DFT results

[r2SCAN+rVV10] sodium lead lanthanum chloride (NaPbLaCl₆) in P3̄1c: electrons per atom (filled shells, Cl 3p) = 5.5, band centre from the valence band top (filled shells, Cl 3p) = -1.63 eV
[r²SCAN] Ti-Pd-Zn compound Ti₅Pd₄Zn in Pmmm: electrons per atom (filled shells, Ti 3d) = 2.9, band centre from the Fermi level (filled shells, Ti 3d) = -1.71 eV, electrons per atom (filled shells, Pd 4d) = 9.2, band centre from the Fermi level (filled shells, Pd 4d) = -3.83 eV, electrons per atom (filled shells, Zn 3d) = 9.9, band centre from the Fermi level (filled shells, Zn 3d) = -7.30 eV
[r²SCAN] lanthanum aluminum germanide (La₂Al₃Ge) in P6̄m2: electrons per atom (filled shells, Ge 4s) = 1.2, band centre from the Fermi level (filled shells, Ge 4s) = -9.14 eV, electrons per atom (filled shells, Ge 4p) = 3.0, band centre from the Fermi level (filled shells, Ge 4p) = -2.91 eV
[r²SCAN] Zr-Pd-Bi compound ZrPd₂Bi in P4/mmm: electrons per atom (filled shells, Bi 6p) = 3.3, band centre from the Fermi level (filled shells, Bi 6p) = -3.57 eV
[r²SCAN] Ta-Pt-Ga compound Ta₂PtGa₃ in P6₃/mmc: electrons per atom (filled shells, Ga 4p) = 2.4, band centre from the Fermi level (filled shells, Ga 4p) = -4.74 eV
[r²SCAN] In5SnBi in P4/mmm: electrons per atom (filled shells, Sn 5p) = 2.3, band centre from the Fermi level (filled shells, Sn 5p) = -3.06 eV, electrons per atom (filled shells, Bi 6s) = 1.7, band centre from the Fermi level (filled shells, Bi 6s) = -10.66 eV, electrons per atom (filled shells, Bi 6p) = 3.1, band centre from the Fermi level (filled shells, Bi 6p) = -2.62 eV
[r²SCAN] SrCoSn3 in I4mm: electrons per atom (filled shells, Co 3d) = 8.1, band centre from the Fermi level (filled shells, Co 3d) = -1.33 eV, electrons per atom (filled shells, Sn 5s) = 1.6, band centre from the Fermi level (filled shells, Sn 5s) = -7.21 eV, electrons per atom (filled shells, Sn 5p) = 2.9, band centre from the Fermi level (filled shells, Sn 5p) = -2.77 eV
[r²SCAN] Ti2Pd6Au in C2/m: electrons per atom (filled shells, Ti 3d) = 2.7, band centre from the Fermi level (filled shells, Ti 3d) = -2.31 eV, electrons per atom (filled shells, Pd 4d) = 9.3, band centre from the Fermi level (filled shells, Pd 4d) = -3.10 eV, electrons per atom (filled shells, Au 5d) = 9.6, band centre from the Fermi level (filled shells, Au 5d) = -5.03 eV
[r²SCAN] Cs2UB2O7 in C2/c: electrons per atom (filled shells, B 2p) = 1.1, band centre from the valence band top (filled shells, B 2p) = -4.31 eV, electrons per atom (filled shells, O 2p) = 4.7, band centre from the valence band top (filled shells, O 2p) = -2.36 eV
[r²SCAN] Ga-Sn compound GaSn₂ in C2/m: electrons per atom (filled shells, Sn 5p) = 2.3, band centre from the Fermi level (filled shells, Sn 5p) = -3.32 eV
[r²SCAN] Pt₄Ca₂Ge₃Sb in P4̄m2: electrons per atom (filled shells, Pt 5d) = 9.1, band centre from the Fermi level (filled shells, Pt 5d) = -3.87 eV, electrons per atom (filled shells, Ge 4s) = 1.6, band centre from the Fermi level (filled shells, Ge 4s) = -9.14 eV, electrons per atom (filled shells, Ge 4p) = 3.0, band centre from the Fermi level (filled shells, Ge 4p) = -3.96 eV
[r²SCAN] BaAu in Cmcm: electrons per atom (filled shells, Ba 5p) = 6.0, band centre from the Fermi level (filled shells, Ba 5p) = -14.30 eV, electrons per atom (filled shells, Au 5d) = 9.8, band centre from the Fermi level (filled shells, Au 5d) = -4.61 eV
[r²SCAN] CuGaAl4 in I41/amd: electrons per atom (filled shells, Cu 3d) = 9.7, band centre from the Fermi level (filled shells, Cu 3d) = -4.63 eV, electrons per atom (filled shells, Ga 4s) = 1.0, band centre from the Fermi level (filled shells, Ga 4s) = -7.73 eV, electrons per atom (filled shells, Ga 4p) = 2.7, band centre from the Fermi level (filled shells, Ga 4p) = -3.97 eV
[r²SCAN] LaSrS₂F in P4/nmm: electrons per atom (filled shells, La 5d) = 1.7, band centre from the valence band top (filled shells, La 5d) = -2.53 eV, electrons per atom (filled shells, La 4f) = 0.2, band centre from the valence band top (filled shells, La 4f) = -1.27 eV, electrons per atom (filled shells, S 3p) = 4.8, band centre from the valence band top (filled shells, S 3p) = -1.44 eV
[r²SCAN] Sc-Ti-Ir compound Sc₂TiIr₃ in Cmmm: electrons per atom (filled shells, Sc 3d) = 1.9, band centre from the Fermi level (filled shells, Sc 3d) = -3.19 eV, electrons per atom (filled shells, Ti 3d) = 2.8, band centre from the Fermi level (filled shells, Ti 3d) = -3.32 eV, electrons per atom (filled shells, Ir 5d) = 8.0, band centre from the Fermi level (filled shells, Ir 5d) = -3.42 eV
[r²SCAN] Ca-Cu-Ga compound Ca₃Cu₂Ga₄ in C2/m: electrons per atom (filled shells, Cu 3d) = 9.7, band centre from the Fermi level (filled shells, Cu 3d) = -3.15 eV, electrons per atom (filled shells, Ga 4s) = 1.4, band centre from the Fermi level (filled shells, Ga 4s) = -6.14 eV, electrons per atom (filled shells, Ga 4p) = 2.8, band centre from the Fermi level (filled shells, Ga 4p) = -2.04 eV
[r²SCAN] lanthanum mercury germanide (La₂HgGe₂) in P4/mbm: electrons per atom (filled shells, La 5d) = 2.2, band centre from the Fermi level (filled shells, La 5d) = -2.12 eV, electrons per atom (filled shells, La 4f) = 0.2, band centre from the Fermi level (filled shells, La 4f) = -1.48 eV, electrons per atom (filled shells, Hg 5d) = 9.9, band centre from the Fermi level (filled shells, Hg 5d) = -7.30 eV
[r2SCAN+rVV10] C₁₂H₁₉Cl₃O₂ in P2₁: electrons per atom (filled shells, C 2p) = 2.9, band centre from the valence band top (filled shells, C 2p) = -3.34 eV, electrons per atom (filled shells, H 1s) = 0.8, band centre from the valence band top (filled shells, H 1s) = -3.73 eV, electrons per atom (filled shells, O 2p) = 4.4, band centre from the valence band top (filled shells, O 2p) = -3.13 eV
[r2SCAN+rVV10] C12H19N3O3 in P21: electrons per atom (filled shells, C 2p) = 2.7, band centre from the valence band top (filled shells, C 2p) = -4.56 eV, electrons per atom (filled shells, H 1s) = 0.6, band centre from the valence band top (filled shells, H 1s) = -5.61 eV, electrons per atom (filled shells, O 2p) = 4.7, band centre from the valence band top (filled shells, O 2p) = -2.78 eV
[r²SCAN] Pd2Pt6Ga in P42/mnm: electrons per atom (filled shells, Ga 4p) = 2.2, band centre from the Fermi level (filled shells, Ga 4p) = -4.62 eV
[r²SCAN] Ni5SnAs in P4/mmm: electrons per atom (filled shells, As 4s) = 1.6, band centre from the Fermi level (filled shells, As 4s) = -13.04 eV, electrons per atom (filled shells, As 4p) = 3.9, band centre from the Fermi level (filled shells, As 4p) = -5.45 eV
[r²SCAN] plutonium magnesium germanide (Pu₂MgGe₂) in P4/mbm: electrons per atom (filled shells, Pu 6d) = 2.5, band centre from the Fermi level (filled shells, Pu 6d) = -2.42 eV, electrons per atom (filled shells, Pu 5f) = 5.3, band centre from the Fermi level (filled shells, Pu 5f) = -0.98 eV, electrons per atom (filled shells, Ge 4s) = 1.2, band centre from the Fermi level (filled shells, Ge 4s) = -8.36 eV
[r²SCAN] lanthanum magnesium cobalt nitride (La₆Mg₂CoN) in I4/m: electrons per atom (filled shells, N 2p) = 3.9, band centre from the Fermi level (filled shells, N 2p) = -3.26 eV
[r²SCAN] calcium ruthenium gold nitride (Ca₂RuAuN) in P4/mmm: electrons per atom (filled shells, Ru 4d) = 7.2, band centre from the Fermi level (filled shells, Ru 4d) = -1.96 eV, electrons per atom (filled shells, Au 5d) = 9.9, band centre from the Fermi level (filled shells, Au 5d) = -4.39 eV, electrons per atom (filled shells, N 2p) = 4.3, band centre from the Fermi level (filled shells, N 2p) = -4.55 eV